Simulation summary

## aqueous cleavage of the Si-O bond of Si(OH)3-OAs(OH)2 (a cluster model of arsenic-doped oxide) by HF2⁻ with NH4⁺, 3 additional explicit water molecules, 1 M preassociated etchant, associative pathway
LC-ωPBE-D3(BJ)/SMD//B3LYP-D4 results
remark: this method missed its lab check
Gibbs free energy of the reactant complex relative to the separated reactants at 25 °C: 16.6 kJ mol⁻¹
Gibbs free energy of the first transition state (Si-F bond formation) relative to the separated reactants at 25 °C: 45.5 kJ mol⁻¹
free energy of intermediate 1 (adduct) at 25 °C with respect to the separated reactants: 28.8 kJ mol⁻¹
TS2 free energy referenced to the free reactants (H-transfer step, T = 25 °C): 37.5 kJ mol⁻¹
Gibbs free energy of the second intermediate (adduct) relative to the separated reactants at 25 °C: 38.4 kJ mol⁻¹
Gibbs free energy of the product complex relative to the separated reactants at 25 °C: 2.0 kJ mol⁻¹

## the aqueous cleavage of the Ti-N bond of TiF3-NHTi(OH)3 (a cluster model of the oxidised surface of a nitride of Ti) by HCl, 3 further explicit waters, etchant at 1 mol/L, its parts already together, a path on which the metal first binds the new group
r²SCAN-D4/SMD//B3LYP-D4 results
remark: this method missed its lab check; includes the metal's uptake of water; the metal may hold too few waters; forms with a further bridge, which can be much lower, were left out
Gibbs free energy of the reactant complex relative to the separated reactants at 25 °C: -88.0 kJ mol⁻¹
Gibbs free energy of the first transition state (Ti-Cl bond formation) relative to the separated reactants at 25 °C: -59.5 kJ mol⁻¹
free energy at 25 °C of the intermediate with the bond unbroken and a new non-aqua ligand on the metal centre, relative to the isolated reactants: -92.4 kJ mol⁻¹
ΔG(isolated reactants → transition state 2) for cleavage of the Ti–N bond at 25 °C: -56.3 kJ mol⁻¹
Gibbs free energy of the product complex relative to the separated reactants at 25 °C: -148.7 kJ mol⁻¹

## Ge-H bond cleavage of cluster GeH(SiH3)2-H (SiGe model) by H2O(aq) helped by NH3, extra explicit H2O: 3, etchant: 1 mol/L, pathway: direct, no adduct
LC-ωPBE-D3(BJ)/SMD//B3LYP-D4 results
remark: this method missed its lab check
Gibbs free energy of the reactant complex relative to the separated reactants at 25 °C: 27.5 kJ mol⁻¹
Gibbs free energy of activation for Ge–O bond formation, Ge–H bond cleavage and H transfer at 25 °C relative to the separated reactants: 144.9 kJ mol⁻¹
Gibbs free energy of the product complex relative to the separated reactants at 25 °C: 33.7 kJ mol⁻¹

## neutral W–O bond hydrolysis in WO2(OH)–OWO2OH (WO3 cluster model) in water, hydrolytic cleavage in neat water with 4 additional explicit waters
ωB97M-V/C-PCM//B3LYP-D4 results
remark: this method missed its lab check; includes the metal's uptake of water; the metal may hold too few waters; forms with a further bridge, which can be much lower, were left out
Gibbs free energy of the reactant complex relative to the separated reactants at 25 °C: -88.2 kJ mol⁻¹
free energy change from the separate reactants to the W-O bond-breaking transition state at 25 °C: -42.5 kJ mol⁻¹
Gibbs free energy of the product complex relative to the separated reactants at 25 °C: -63.9 kJ mol⁻¹

## aqueous oxidation of the Si-H bond in Si(OH)3-H by H2O2 with HF, stepwise oxidation mechanism, with 3 additional explicit waters, etchant as a preformed complex at 1 M
r²SCAN-D4/SMD//B3LYP-D4 results
remark: this method missed its lab check
Gibbs free energy of the reactant complex relative to the separated reactants at 25 °C: 8.7 kJ mol⁻¹
activation free energy ΔG‡ from the isolated reactants to TS1 at 25 °C (H transfer with formation of the Si-O bond): 55.3 kJ mol⁻¹
Gibbs free energy change for forming the intermediate adduct from the separated reactants at 25 °C: 51.2 kJ mol⁻¹
ΔG(TS2) vs. separated reactants (O–H formation, Si–H and O–O scission, H transfer, 25 °C): 63.6 kJ mol⁻¹
Gibbs free energy of the product complex relative to the separated reactants at 25 °C: -464.6 kJ mol⁻¹

## In-N bond breaking by HF(aq) plus H3O⁺(aq) in InN modeled as an InCl2(H2O)-NHIn(OH)2(H2O) cluster, 3 more waters included explicitly, 1 mol dm⁻³ etchant with its components already associated, metal first takes up the new ligand
PBE0-D3(BJ)/SMD//B3LYP-D4 results
remark: this method missed its lab check; includes the metal's uptake of water; the metal may hold too few waters; forms with a further bridge, which can be much lower, were left out
Gibbs free energy of the reactant complex relative to the separated reactants at 25 °C: -80.0 kJ mol⁻¹
Gibbs free energy of the first transition state (In-F bond formation) relative to the separated reactants at 25 °C: -60.2 kJ mol⁻¹
free energy at 25 °C of the intermediate with the bond unbroken and a new non-aqua ligand on the metal centre, relative to the isolated reactants: -83.3 kJ mol⁻¹
Gibbs free energy of TS2 (In–N bond cleavage with H transfer) relative to the separated reactants at 25 °C: -14.6 kJ mol⁻¹

## water-induced rupture of the Si–Si bond in the model SiGe cluster SiF3-Si(SiH3)(GeH3)2 in aqueous medium, 3 additional explicit water molecules, pure water, associative mechanism
r²SCAN-D4/SMD//B3LYP-D4 results
remark: this method missed its lab check
Gibbs free energy of the reactant complex relative to the separated reactants at 25 °C: 24.2 kJ mol⁻¹
activation free energy ΔG‡ from the isolated reactants to TS1 at 25 °C (H transfer with formation of the Si-O bond): 54.6 kJ mol⁻¹
Gibbs free energy change for forming the intermediate adduct from the separated reactants at 25 °C: 3.2 kJ mol⁻¹
second transition-state free energy at 25 °C for silicon–silicon bond cleavage with 2 hydrogen transfers, referenced to infinitely separated reactants: 66.4 kJ mol⁻¹
Gibbs free energy of the product complex relative to the separated reactants at 25 °C: -77.5 kJ mol⁻¹

## Ta–O bond cleavage in TaO(OH)2-OTaO(OH)2 (a cluster model of Ta2O5) by OH⁻ in aqueous solution, hydrolytic pathway, 1 M etchant, 3 added explicit waters
ωB97M-V/SMD//B3LYP-D4 results
remark: this method missed its lab check; includes the metal's uptake of water; the metal may hold too few waters; forms with a further bridge, which can be much lower, were left out
Gibbs free energy of the reactant complex relative to the separated reactants at 25 °C: -142.5 kJ mol⁻¹
free energy change from the separate reactants to the Ta-O bond-breaking transition state at 25 °C: -90.0 kJ mol⁻¹
Gibbs free energy of the product complex relative to the separated reactants at 25 °C: -95.7 kJ mol⁻¹

## neutral Si–O bond hydrolysis in Si(OH)2F–OSi(OH)3 (SiO2 cluster model) in water, no added explicit waters, c(etchant) = 1 mol dm⁻³, via an associative pathway
DLPNO-CCSD(T)/CBS//B3LYP-D4 plus ωB97M-V/SMD solvation results
remark: this method missed its lab check
Gibbs free energy of the reactant complex relative to the separated reactants at 25 °C: 5.2 kJ mol⁻¹
Gibbs free energy of the first transition state (Si-O bond formation) relative to the separated reactants at 25 °C: 47.3 kJ mol⁻¹
Gibbs free energy change for forming the intermediate adduct from the separated reactants at 25 °C: 43.5 kJ mol⁻¹
Gibbs free energy of TS2 (Si–O bond cleavage with H transfer) relative to the separated reactants at 25 °C: 135.1 kJ mol⁻¹
Gibbs free energy of the product complex relative to the separated reactants at 25 °C: 33.3 kJ mol⁻¹

## Si–N bond cleavage in SiF3-N(CH3)2 (a cluster model of SiCN) by OH⁻ in aqueous solution, associative attack at 1 molar etchant, with 3 more water molecules included explicitly
LC-ωPBE-D3(BJ)/SMD//B3LYP-D4 results
remark: this method missed its lab check
Gibbs free energy of the reactant complex relative to the separated reactants at 25 °C: 38.3 kJ mol⁻¹
activation free energy ΔG‡ from the isolated reactants to TS1 at 25 °C (H transfer with formation of the Si-O bond): 49.0 kJ mol⁻¹
free energy of intermediate 1 (adduct) at 25 °C with respect to the separated reactants: -47.9 kJ mol⁻¹
TS2 free energy referenced to the free reactants (H-transfer step, T = 25 °C): -39.0 kJ mol⁻¹
Gibbs free energy of the second intermediate (adduct) relative to the separated reactants at 25 °C: -55.2 kJ mol⁻¹
Gibbs free energy change at 25 °C from the separated reactants to the third transition state (2 H transfers): -49.5 kJ mol⁻¹

## neutral Ge–Si bond hydrolysis in GeH2(SiH3)–SiH3 (SiGe cluster model) in water, direct reaction in pure water with 6 more waters included explicitly, no intermediate adduct
ωB97M-V/SMD//B3LYP-D4 results
remark: this method missed its lab check
Gibbs free energy of the reactant complex relative to the separated reactants at 25 °C: 19.1 kJ mol⁻¹
free energy at 25 °C of the bond-cleaved intermediate with a new group on the centre, relative to the isolated reactants: 188.1 kJ mol⁻¹
Gibbs free energy of the product complex relative to the separated reactants at 25 °C: 27.9 kJ mol⁻¹

## aqueous Si-Si bond cleavage of SiH2-Si by OH⁻ plus N(CH3)4⁺, ten-atom silicon cage capped with H, edge site, as on the (100) face (cluster model), 3 additional explicit water molecules, 1 M preassociated etchant, associative pathway
LC-ωPBE-D3(BJ)/SMD//B3LYP-D4 results
remark: this method missed its lab check
Gibbs free energy of the reactant complex relative to the separated reactants at 25 °C: 22.0 kJ mol⁻¹
Gibbs free energy of the first transition state (Si-O bond formation) relative to the separated reactants at 25 °C: 43.0 kJ mol⁻¹
free energy of intermediate 1 (adduct) at 25 °C with respect to the separated reactants: 26.9 kJ mol⁻¹
free energy of intermediate 2, with the bond cleaved and a new group on the centre, relative to the isolated reactants at 25 °C: 25.1 kJ mol⁻¹
ΔG(TS3, H transfer) vs. separated reactants at 25 °C: 37.5 kJ mol⁻¹
Gibbs free energy of the product complex relative to the separated reactants at 25 °C: -39.5 kJ mol⁻¹

## aqueous Si–Si bond cleavage in SiF3-SiH3 (a cluster model of silicon) by H2O with the assistance of H3PO4, associative attack at 1 molar etchant, with 3 more water molecules included explicitly
LC-ωPBE-D3(BJ)/SMD//B3LYP-D4 results
remark: this method missed its lab check
Gibbs free energy of the reactant complex relative to the separated reactants at 25 °C: 18.8 kJ mol⁻¹
relative Gibbs free energy of TS1 (Si-O bond forming and 2 H transfers, 25 °C, separated reactants set to zero): 38.1 kJ mol⁻¹
Gibbs free energy change for forming the intermediate adduct from the separated reactants at 25 °C: 16.3 kJ mol⁻¹
second transition-state free energy at 25 °C for silicon–silicon bond cleavage with 2 hydrogen transfers, referenced to infinitely separated reactants: 130.4 kJ mol⁻¹
Gibbs free energy of the product complex relative to the separated reactants at 25 °C: -81.0 kJ mol⁻¹

## aqueous-phase reaction of H3PO4, aided by H3O⁺, with the silicon nitride model compound SiF3-NHSiH3 to break the Si–N bond, 3 additional explicit water molecules, 1 M preassociated etchant, associative pathway
LC-ωPBE-D3(BJ)/SMD//B3LYP-D4 results
remark: this method missed its lab check
Gibbs free energy of the reactant complex relative to the separated reactants at 25 °C: 37.0 kJ mol⁻¹
free energy of intermediate 1 (adduct) at 25 °C with respect to the separated reactants: 21.1 kJ mol⁻¹
TS2 free energy referenced to the free reactants (H-transfer step, T = 25 °C): 32.6 kJ mol⁻¹
Gibbs free energy of the second intermediate (adduct) relative to the separated reactants at 25 °C: -9.1 kJ mol⁻¹
free energy of the third transition state (Si–O bond forming, hydrogen transfer) with respect to the isolated reactants at 25 °C: 1.2 kJ mol⁻¹
Gibbs free energy of the third intermediate (adduct) relative to the separated reactants at 25 °C: -36.5 kJ mol⁻¹

## aqueous cleavage of the Si-C bond of Si(OH)F2-CH2SiH3 (a cluster model of SiC or SiCO) by F⁻ with NH4⁺, 3 additional explicit water molecules, 1 M preassociated etchant, associative pathway
PBE0-D3(BJ)/SMD//B3LYP-D4 results
remark: this method missed its lab check
Gibbs free energy of the reactant complex relative to the separated reactants at 25 °C: 10.0 kJ mol⁻¹
Gibbs free energy of the first transition state (Si-F bond formation) relative to the separated reactants at 25 °C: 24.7 kJ mol⁻¹
Gibbs free energy change for forming the intermediate adduct from the separated reactants at 25 °C: 9.2 kJ mol⁻¹
ΔG‡_TS2 vs. infinitely separated reactants, Si-O formation, Si-C scission and H transfer, 25 °C: 137.3 kJ mol⁻¹
Gibbs free energy of the product complex relative to the separated reactants at 25 °C: -81.2 kJ mol⁻¹

## acid-hydrolytic Si-H bond rupture in the Si(GeH3)3-H cluster of SiGe with H3O⁺ in water, extra explicit H2O: 3, etchant: 1 mol/L, pathway: direct, no adduct
r²SCAN-D4/SMD//B3LYP-D4 results
remark: this method missed its lab check; probably too high, as the hydronium must stay beside the bond
Gibbs free energy of the reactant complex relative to the separated reactants at 25 °C: 36.5 kJ mol⁻¹
activation free energy ΔG‡ for Si–H scission with Si–O bond formation and 3 H transfers at 25 °C (referenced to infinitely separated reactants): 130.5 kJ mol⁻¹
Gibbs free energy of the product complex relative to the separated reactants at 25 °C: 0.4 kJ mol⁻¹

## Hf-N bond-breaking reaction in wet etching of an oxidized hafnium nitride surface (modeled as the cluster Hf(OH)3-NH2) by aqueous HCl, 3 more waters included explicitly, 1 mol dm⁻³ etchant with its components already associated, metal first takes up the new ligand
PBE0-D3(BJ)/SMD//B3LYP-D4 results
remark: this method missed its lab check; includes the metal's uptake of water; the metal may hold too few waters
Gibbs free energy of the reactant complex relative to the separated reactants at 25 °C: -145.5 kJ mol⁻¹
Gibbs free energy of the first transition state (Hf-Cl bond formation) relative to the separated reactants at 25 °C: -101.0 kJ mol⁻¹
free energy at 25 °C of the intermediate with the bond unbroken and a new non-aqua ligand on the metal centre, relative to the isolated reactants: -141.6 kJ mol⁻¹
Gibbs free energy of TS2 (Hf–N bond cleavage with H transfer) relative to the separated reactants at 25 °C: -87.7 kJ mol⁻¹
Gibbs free energy of the product complex relative to the separated reactants at 25 °C: -139.5 kJ mol⁻¹

## the aqueous cleavage of the Sc-O bond of ScCl2(H2O)-OSc(OH)2(H2O) (a cluster model of Sc2O3) by H2O2 (keeping its O-O bond), 3 further explicit waters, etchant at 1 mol/L, a path on which the metal first binds the new group
ωB97M-V/SMD//B3LYP-D4 results
remark: this method missed its lab check; includes the metal's uptake of water; the metal may hold too few waters; forms with a further bridge, which can be much lower, were left out
Gibbs free energy of the reactant complex relative to the separated reactants at 25 °C: -80.3 kJ mol⁻¹
relative Gibbs energy of intermediate 1 (bond intact, new group other than H2O on the metal center, 25 °C, separated reactants = 0): -105.3 kJ mol⁻¹
Gibbs free energy change at 25 °C from the separated reactants to the second intermediate, with the bond intact and a new non-water ligand on the metal center: -119.7 kJ mol⁻¹
Gibbs energy of the third transition state relative to the separated reactants (Sc-O forms, Sc-O breaks and H transfer, 25 °C): -65.8 kJ/mol
Gibbs free energy of the product complex relative to the separated reactants at 25 °C: -92.4 kJ mol⁻¹

## W–O bond cleavage in WO2(OH)-OWO2OH (a cluster model of WO3) by F⁻ in aqueous solution, no added explicit water, 1 mol L⁻¹ etchant, pathway initiated by coordination of the incoming group at the metal
ωB97M-V/C-PCM//B3LYP-D4 results
remark: this method missed its lab check; includes the metal's uptake of water; the metal may hold too few waters; with so few waters the separated reactants lie too high, so the etchant seems too reactive; forms with a further bridge, which can be much lower, were left out
Gibbs free energy of the reactant complex relative to the separated reactants at 25 °C: -98.6 kJ mol⁻¹
activation free energy ΔG‡ from the isolated reactants to TS1 at 25 °C (H transfer with formation of the W-F bond): -106.4 kJ mol⁻¹
free energy at 25 °C of the intermediate with the bond unbroken and a new non-aqua ligand on the metal centre, relative to the isolated reactants: -137.0 kJ mol⁻¹
Gibbs free energy of TS2 (W–O bond cleavage with H transfer) relative to the separated reactants at 25 °C: -109.4 kJ mol⁻¹
Gibbs free energy of the product complex relative to the separated reactants at 25 °C: -105.7 kJ mol⁻¹

## Si-H bond scission in SiH2(SiH3)-H by OH⁻ and N(CH3)4⁺ in aqueous solution (model of silicon), 3 additional explicit water molecules, 1 M preassociated etchant, associative pathway
ωB97M-V/C-PCM//B3LYP-D4 results
remark: this method missed its lab check
Gibbs free energy of the reactant complex relative to the separated reactants at 25 °C: 35.7 kJ mol⁻¹
Gibbs free energy of the first transition state (Si-O bond formation) relative to the separated reactants at 25 °C: 36.7 kJ mol⁻¹
Gibbs free energy change for forming the intermediate adduct from the separated reactants at 25 °C: 18.1 kJ mol⁻¹
Gibbs free energy of TS2 (Si–H bond cleavage with H transfer) relative to the separated reactants at 25 °C: 63.8 kJ mol⁻¹
Gibbs free energy of the product complex relative to the separated reactants at 25 °C: -69.8 kJ mol⁻¹

## neutral Si–N bond hydrolysis in Si(NH2)3–N(CH3)SiH3 (SiCN cluster model) in water, 3 additional explicit water molecules, pure water, associative mechanism
LC-ωPBE-D3(BJ)/SMD//B3LYP-D4 results
remark: this method missed its lab check
Gibbs free energy of the reactant complex relative to the separated reactants at 25 °C: 4.8 kJ mol⁻¹
TS2 free energy referenced to the free reactants (H-transfer step, T = 25 °C): 14.8 kJ mol⁻¹
Gibbs free energy of the second intermediate (adduct) relative to the separated reactants at 25 °C: -5.0 kJ mol⁻¹
G_rel of the 3rd TS (Si-O bond-forming step, T = 25 °C, zero at separated reactants): 54.5 kJ mol⁻¹

## hydrolysis of the Si–Cl bond in Si(SiH3)3–Cl (a cluster model of halogen-etched silicon) in aqueous solution, no additional explicit H2O molecules, 1 mol/L etchant, direct route without an adduct
r²SCAN-D4/SMD//B3LYP-D4 results
remark: this method missed its lab check
Gibbs free energy of the reactant complex relative to the separated reactants at 25 °C: 16.3 kJ mol⁻¹
ΔGTS vs. isolated reactants (Si–O formation + Si–Cl scission + H transfer, T = 25 °C): 103.2 kJ mol⁻¹
Gibbs free energy of the product complex relative to the separated reactants at 25 °C: 29.1 kJ mol⁻¹

## aqueous cleavage of the Si-O bond of SiF-O at a corner of the prism Si6O9, on the edge between its two triangles, whose other corners bear H (a cluster model of SiO2) by water, 3 additional explicit water molecules, pure water, associative mechanism
r²SCAN-D4/SMD//B3LYP-D4 results
remark: this method missed its lab check
Gibbs free energy of the reactant complex relative to the separated reactants at 25 °C: 19.0 kJ mol⁻¹
Gibbs free energy of the first transition state (Si-O bond formation) relative to the separated reactants at 25 °C: 36.9 kJ mol⁻¹
free energy of intermediate 1 (adduct) at 25 °C with respect to the separated reactants: 28.2 kJ mol⁻¹
TS2 free energy referenced to the free reactants (H-transfer step, T = 25 °C): 42.3 kJ mol⁻¹
Gibbs free energy of the second intermediate (adduct) relative to the separated reactants at 25 °C: 32.3 kJ mol⁻¹
Gibbs free energy change at 25 °C from the separated reactants to the third transition state (2 H transfers): 52.6 kJ mol⁻¹

## acidic Si–O hydrolysis (cluster: Si(OH)F2-OSiH3, model for: SiO2, etchant: aq. H3O⁺), associative attack at 1 molar etchant, with 6 more water molecules included explicitly
ωB97M-V/SMD//B3LYP-D4 results
remark: this method missed its lab check; probably too high, as the hydronium must stay beside the bond
Gibbs free energy of the reactant complex relative to the separated reactants at 25 °C: 23.0 kJ mol⁻¹
Gibbs free energy of the first transition state (Si-O bond formation) relative to the separated reactants at 25 °C: 45.2 kJ mol⁻¹
free energy of intermediate 1 (adduct) at 25 °C with respect to the separated reactants: 30.6 kJ mol⁻¹
TS2 free energy referenced to the free reactants (H-transfer step, T = 25 °C): 41.7 kJ mol⁻¹
Gibbs free energy of the second intermediate (adduct) relative to the separated reactants at 25 °C: 34.8 kJ mol⁻¹
ΔG(TS3, H transfer) vs. separated reactants at 25 °C: 59.9 kJ mol⁻¹